Ge3Si3C2 (R3m, no. 160) / PBEsol / lowest optical-branch frequency at the BZ center (negative for an imaginary mode) 60.26 cm⁻¹
PbBi2SnO6 (R3) / B1WC / V/N 15.3 Å3/atom
Ca2SnSe4 (Pbam, no. 55) / SevenNet-0 (machine-learned potential) / heat of formation -1.28 eV atom⁻¹
Zn3CoN (P4/mmm, no. 123), under uniaxial strain of -1% in the [001] direction / PBEsol / lowest optical-branch frequency at the BZ center (negative for an imaginary mode) -157.0 cm⁻¹
Ag2Zn2TeO6 (C2/m, no. 12) / PBEsol+U / electron effective mass m* 0.47 m_0
CdZn2SeTe2 (P2, no. 3), under uniaxial strain of +2.4% in the [010] direction, other dimensions fixed / PET-OMAD-S (machine-learned potential) / energy relative to the unstrained structure 4.122 meV per atom / uniaxial stress (+ tensile, − compressive) 2.141 GPa
Zn4NiAu (P4/mmm, no. 123) / PBEsol / V/N 13.5 Å3/atom
Y2ScZrP4 (P2/m, no. 10) / PBEsol / calculated energy band gap 0.00 eV
Sc2CS (I-42d) / PBEsol / heat of formation -1.02 eV atom⁻¹
RbAlC2O6 (R-3) / HSE06 (remark: doubtful) / hole eff. mass (directional harmonic avg.) 4.273 m_0
GeTiO4 (Cc, no. 9), (100) plane strained biaxially by +1% / r2SCAN / ρ 2.478 g/cm^3 / mean distance to the closest neighbouring atom 1.746 angstrom / smallest first-neighbour distance of oxygen 1.733 angstrom / first-shell O bond distance (max.) 1.805 angstrom / (100) out-of-plane strain 0.139 %
Sn4PbSe5 (I4/m, no. 87), at 2 gigapascals / PBEsol (remark: without LO-TO splitting) / highest optical phonon frequency at Γ 137 cm⁻¹
LiTiIrSn (F-43m, no. 216), lattice fixed to that of LiHfIrSn / B3PW91 / calculated energy band gap 2.09 eV
In3Al2N4As (R3m, no. 160), (10-10) plane strained biaxially by -3% / r2SCAN / V/N 15.2 Å3/atom
Rh (rhodium) (I4/mmm, no. 139) / PBEsol (remark: doubtful: the cell is unstable against strain in DFT) / elastic stiffness constant C11 224.5 GPa / elastic stiffness constant C12 390.8 GPa / elastic stiffness constant C13 180.1 GPa / elastic stiffness constant C33 554.7 GPa / elastic stiffness constant C44 165.2 GPa
CaSF6 (C2) / HSE06 / calculated direct band gap 6.634 eV